Calculated properties

1. Si2GeC3 in Cm, Cm order with 50% unlike pairs: GGA-PBEsol mean atomic volume 10.9 Å3/atom
2. C₁₃H₁₁Br₂N₂Sb in Cm: DFT-LDA (remark: doubtful) m_e* 3.83 m_e
3. Hf₂Au₄Cd₃ intermetallic in P3̄m1: r2SCAN meta-GGA bulk modulus B_0 124 GPa
4. Sn₆GeSi₃ in R3m, under biaxial strain of +3% in the (0001) plane, other dimensions fixed: r2SCAN meta-GGA (remark: doubtful: the k-mesh, or the interpolation on it, may be too coarse) DOS within ~0.2 eV of E_F 0.071 states/eV per atom
5. WPd intermetallic in P4/nmm: HSE06 hybrid DFT DOS within ~0.2 eV of E_F 0.745 states/eV per atom, mean carrier speed at the Fermi energy 3.643 10⁵ m/s
6. SrCuNiP₂ (strontium copper nickel phosphide) in F222, atomic ordering with I4̄m2 symmetry: GGA-PBEsol DOS within ~0.4 eV of E_F 0.318 states/eV per atom
7. VW3N5 in Cm: r2SCAN meta-GGA mean distance between the tungsten site and the 6 closest atoms 2.122 Å
8. AlGa₂Sb₂P in Imm2: r²SCAN+D4 mean atomic volume 25.5 Å3/atom
9. Mg₃Co₄Ga intermetallic in P4/mmm, at the lattice parameters of Mg₃Rh₄Ga: GGA-PBEsol bulk modulus B_0 69 GPa
10. Ag2As2S7 in C2/m, on the lattice of Ag2P2S7: WC DOS within ~0.4 eV of E_F 0.623 states/eV per atom
11. GaIn₃N₂As₂ in Pmm2: DFT-LDA DOS within ~0.2 eV of E_F 0.162 states/eV per atom
12. Sr₂HfSnS₆ (strontium hafnium tin sulfide) in P4mm: GGA-PBEsol ΔH_f -1.34 eV per atom
13. Al₃In₃P₅Sb in P3m1, biaxial ε_∥ = +3%, (101̄0) plane: TM DOS within ~0.4 eV of E_F 0.103 states/eV per atom
14. Zn₆NPBi₂ in Fm3̄m: PET-OMat-S (machine-learned potential) (remark: without LO-TO splitting) highest optical phonon frequency at Γ 308 cm⁻¹
15. Ir₂Co₃ intermetallic in I4/mmm: GGA-PBEsol DOS within ~0.2 eV of E_F 1.163 states/eV per atom, spin polarisation near the Fermi level -33.72 %, largest on-site spin moment 1.686 Bohr magnetons
16. HgZnS₂ (mercury zinc sulfide) in R3m: Stillinger-Weber (force field) mean atomic volume 22.3 Å3/atom
17. orthorhombic AlKO₂, biaxial ε_∥ = -1.6%, (001) plane: r2SCAN meta-GGA calculated smallest valence-to-conduction band gap at the same k-point 5.038 eV
18. Pr₅P₄S in Immm: PET-OMat-S (machine-learned potential) (remark: without LO-TO splitting) highest optical phonon frequency at Γ 272 cm⁻¹
19. PbTi₃O₇ (lead titanium oxide) in P2₁/m, -3% [100] uniaxial strain: HSE06 hybrid DFT calculated smallest valence-to-conduction band gap at the same k-point 3.629 eV
20. MgLa₂PbO₆ (magnesium lanthanum lead oxide) in R3̄: DFT-LDA calculated energy gap 2.67 eV
21. AgCuGeS₃ in Cm: SevenNet-l3i5 (machine-learned potential) lowest optical phonon frequency at Γ (imaginary shown as negative) 45.95 cm⁻¹
22. TaPd intermetallic in P4/nmm: GGA-PBEsol mean atomic volume 16.1 Å3/atom
23. YNi₄Si₆ (yttrium nickel silicide) in I4̄2m: HSE12s DOS within ~0.4 eV of E_F 0.287 states/eV per atom
24. Sc₂IrNi₂Pt intermetallic in P1: BEEF-vdW (remark: doubtful: it includes the strain energy of another functional's geometry) ΔH_f -0.70 eV per atom
25. TiAgB (titanium silver boride) in P3̄m1: DFT-LDA DOS within ~0.2 eV of E_F 0.548 states/eV per atom
26. CdAu₂SiSeTe₃ in P1: GGA-PBEsol m_e* 0.32 m_e
27. CuSn₂Sb₃ (copper tin antimonide) in Cm: GGA-PBEsol ΔH_f 0.07 eV per atom
28. C4Br4S3 in P-1, at 2 GPa: rVV10 hole conductivity effective mass (directional harmonic mean) 2.307 m_e
29. SbAsTe3 in Pm, Pm order with 67% unlike pairs: HSE06 hybrid DFT (remark: doubtful: it includes the strain energy of another functional's geometry) ΔE vs. P21/m order -1.478 meV atom⁻¹
30. Lu₂AsBi in P4/nmm: MACE-MPA-0 (machine-learned potential) (remark: without LO-TO splitting) highest optical phonon frequency at Γ 219 cm⁻¹
31. Eu₂H₃Cl in P3̄m1, biaxial ε_∥ = +2.4%, (0001) plane: PET-OMat-S (machine-learned potential) strain energy 5.773 meV atom⁻¹, average of the two in-plane principal stresses (tension taken as positive) 2.357 GPa
32. GaIn₂TeSe₂ in Cm, -3% [100] uniaxial strain: rev-vdW-DF2 mean atomic volume 29.8 Å3/atom